Simulation summary

compound & symmetry & system & functional & near-Fermi-level density of states (DOS, window half-width ≈ 0.2 eV) [states/eV per atom] \\
\hline
Co2Ni2AgAl5 & P2/m, no. 10 & at 6 GPa & r2SCAN-L & 0.485 \\